Calculated properties

According to PBEsol+SOC, ZrCr$_6$P$_4$ (P$\bar{6}$m2, no. 187) has a density of states within about 0.4 eV of the Fermi level of 1.099 states/eV per atom.
At the LDA (VWN) level, EuHBr (P4/nmm, no. 129) shows a largest spin moment on one atom of 6.832 μB.
At the r2SCAN level, a neutral Bi vacancy in Pd6ZnBi (P4/mmm) (32-atom cell) shows a mean outward shift of the defect site's first shell of neighbours of -0.059 Å and a largest shift of a host atom of 0.136 Å.
According to HSE06, YGe$_2$NbO$_6$ (Amm2, no. 38) has a formation energy of -2.25 eV per atom.
According to PBEsol, a Ga dopant on a Mg site (site 3 of 3) in Mg$_5$Zn$_3$O$_8$ (P2/m, no. 10) (1 in 10) has a substitution energy of 3.87 eV.
At the PBEsol level, an Y dopant on a Sr site in SrPtPd$_2$As (C2/m, no. 12) (1 in 6) shows a density of states within about 0.4 eV of the Fermi level of 0.456 states/eV per atom.
According to PBEsol, a Ba dopant on a La site in infinite-layer LaNiO$_2$ (1 in 8) has a substitution energy of 1.28 eV.
According to rev-vdW-DF2, the (010) facet of LaRuSi$_2$ (P2$_1$/m, no. 11) (8.2 Å film) (remark: doubtful: it includes the strain energy of another functional's geometry) has a surface energy of 1.59 J/m².
According to HSE06, a neutral Nb-on-vanadium antisite in NbV$_2$ (Fd$\bar{3}$m, no. 227) (24-atom cell, Nb-rich) (remark: doubtful: it includes the strain energy of another functional's geometry) has a formation energy of 0.05 eV.
At the HSE06 level, the (110) facet of WTiO$_4$ (I4$_1$md, no. 109) (4.7 Å film) shows a theoretical band gap of 0.00 eV.
At the PBEsol level, a neutral interstitial Li atom in SnSi$_5$ (Cmc2$_1$, no. 36) (36-atom cell) shows a density of states within about 0.4 eV of the Fermi level of 0.173 states/eV per atom.
According to r2SCAN, V$_2$MnCo$_9$ (P4/mmm, no. 123) (remark: doubtful: it includes the strain energy of another functional's geometry) has a formation energy of 0.02 eV per atom.
At the SevenNet-l3i5 (machine-learned potential) level, PdNiF$_6$ (R$\bar{3}$, no. 148) shows a volume of 12.7 Å³ per atom.
According to HSEsol, the (100) surface of ZrTi3Ge2 (I4mm) (5.6 Å film) has a theoretical band gap of 0.00 eV.
According to HSE06, CsSe$_3$ (P$\bar{1}$, no. 2) has a lattice constant a of 5.020 Å, a lattice constant b of 10.17 Å, a lattice constant c of 12.01 Å, a density of 4.036 g/cm³, a mean distance to the nearest neighbour of 2.676 Å and a mean distance from Cs to its 11 nearest neighbours of 3.946 Å.
According to r2SCAN, the (11-20) surface of Ni2CuAl4 (R-3m) (8.1 Å film) has a mean distance to the nearest neighbour of 2.413 Å, a distance between the film's outermost nuclei of 6.263 Å and a shortest distance between two atoms of 2.332 Å.